Simulation summary

Formula & Symmetry & Theory & Formation enthalpy [eV atom⁻¹] \\
\hline
Cr2CoRu & Pmmm & DFT (r2SCAN) & 0.16 \\
Rb2K3NaCl6 & No. 12 & r²SCAN+rVV10 & -2.24 \\
Fe11Co5 & No. 123 & DFT (r2SCAN) & -0.15 \\
C14H15NO5S & No. 9 & r²SCAN+rVV10 & -0.31 \\
BaPd2SbP & No. 139 & DFT (r2SCAN) & -0.85 \\
Ti2RuCu & No. 123 & DFT (r2SCAN) & -0.41 \\
Ba2AuAl2 & No. 15 & DFT (r2SCAN) & -0.43 \\
Pt3AuBe2 & P4/mmm & DFT (r2SCAN) & -0.56 \\
MoRh3Ga2 & No. 123 & DFT (r2SCAN) & -0.53 \\
Cu3CrTe3S & No. 160 & DFT (r2SCAN) & -0.24 \\
MgHf4Zn5 & P4/mmm & DFT (r2SCAN) & -0.19 \\
CsCm2F8 & No. 12 & DFT (r2SCAN) & -3.74 \\